Calculated properties

Bi₂Se₂Te, ultrathin sheet, bilayer, 180° twist, Se on top of Te
functional: PBE+D3(BJ)
ionisation energy: 5.5 eV

tungsten(IV) telluride (WTe₂), ultrathin sheet, bilayer, one layer rotated by 180°, Te at the hollow site
functional: HSE06@PBE
remark: doubtful: the step to a band edge, which was taken from another method's bands, may not hold here
ionisation energy: 4.8 eV

tungsten(IV) sulfide (WS₂), ultrathin sheet
functional: DFT-LDA
ionisation energy: 5.9 eV

WSSe, ultrathin sheet
functional: DFT-LDA
remark: doubtful
ionisation energy: 5.3 eV

GeSe, sheet, two layers, turned 180°, Ge over Ge
functional: PBE+SOC
remark: doubtful
ionisation energy: 5.4 eV

BiSbS₃, ultrathin sheet, bilayer, 180° twist, S on top of S
functional: DFT-LDA
ionisation energy: 6.0 eV

MoSSe, sheet, two layers, parallel, Se over S
functional: DFT (r2SCAN)
remark: doubtful
ionisation energy: 6.2 eV

MnBi₂Te₄, ultrathin sheet, 2L, θ = 0°, Te aligned over a deeper Te atom
functional: PBE+D3(BJ)
ionisation energy: 4.6 eV

GaS, sheet, two layers, turned 180°, S over a hollow
functional: PBE+D4
ionisation energy: 5.9 eV

PtSSe, ultrathin sheet
functional: PBE+D3(BJ)
remark: doubtful
ionisation energy: 6.3 eV

molybdenum(IV) selenide (MoSe₂), ultrathin sheet, bilayer, 180° twist, Se on top of Mo
functional: DFT (PBEsol)
ionisation energy: 5.1 eV

gallium monotelluride (GaTe), ultrathin sheet, bilayer, 0° twist, Te at the hollow site
functional: DFT-LDA
remark: doubtful
ionisation energy: 5.0 eV

WSeTe, ultrathin sheet, two monolayers in the same orientation, tellurium above selenium
functional: optB88-vdW
remark: doubtful
ionisation energy: 5.6 eV

ordered In₀.₅Ga₀.₅Se, ultrathin sheet, bilayer, 0° twist, Se atop Se
functional: PBE+D3
remark: doubtful
ionisation energy: 5.8 eV

Bi₂SeTe₂, ultrathin sheet, bilayer, 0° twist, Te atop Te
functional: rev-vdW-DF2
remark: doubtful
ionisation energy: 5.9 eV

Al2TeSe, sheet, two layers, parallel, Se over Te
functional: PBE+D3(BJ)
remark: doubtful
ionisation energy: 5.0 eV

GeBiSbTe₄, ultrathin sheet
functional: hybrid DFT (HSE06)
remark: doubtful
ionisation energy: 5.4 eV

Zn₂PBr, ultrathin sheet
functional: DFT (r2SCAN)
remark: doubtful
ionisation energy: 4.5 eV

diindium trisulfide (In₂S₃), ultrathin sheet, bilayer, 0° twist, S atop S
functional: PBE+D3(BJ)
ionisation energy: 6.8 eV

ScSbSe₂Te, ultrathin sheet, bilayer, 180° twist, Te on top of Se
functional: PBE+D3(BJ)
remark: doubtful: the smearing may have much effect on the result
ionisation energy: 3.9 eV

molybdenum(IV) telluride (MoTe₂), ultrathin sheet, bilayer, one layer rotated by 180°, Te at the hollow site
functional: HSE06@PBE
ionisation energy: 5.0 eV

MoSeTe, ultrathin sheet, two monolayers in the same orientation, tellurium above selenium
functional: PBE+D3(BJ)
remark: doubtful
ionisation energy: 5.5 eV

GeSb₂Se₄, ultrathin sheet
functional: rev-vdW-DF2
remark: doubtful
ionisation energy: 5.8 eV

gallium monoselenide (GaSe), ultrathin sheet
functional: r2SCAN+D3(BJ)
ionisation energy: 6.1 eV

cobaltous chloride (CoCl₂), ultrathin sheet, two monolayers in the same orientation, chlorine above cobalt
functional: DFT (PBEsol)
ionisation energy: 5.7 eV

indium(II) sulfide (InS), ultrathin sheet, bilayer, 180° twist, S on top of S
functional: PBE+D3
ionisation energy: 6.2 eV

tungsten(IV) selenide (WSe₂), ultrathin sheet, bilayer, 180° twist, Se on top of Se
functional: DFT (r2SCAN)
ionisation energy: 5.3 eV

SnSSe, ultrathin sheet, bilayer, 180° twist, Se on top of S
functional: HSEsol
remark: doubtful
ionisation energy: 6.9 eV

indium(II) selenide (InSe), ultrathin sheet
functional: r2SCAN+rVV10
ionisation energy: 6.3 eV

BiSbSTe2, sheet, two layers, parallel, Te over Sb
functional: r2SCAN+D4
remark: doubtful
ionisation energy: 5.0 eV

zirconium nitride bromide (ZrNBr), ultrathin sheet
functional: hybrid DFT (HSE06)
ionisation energy: 6.9 eV

zirconium disulphide (ZrS₂), ultrathin sheet, bilayer, 180° twist, S above subsurface S
functional: HSEsol
ionisation energy: 6.9 eV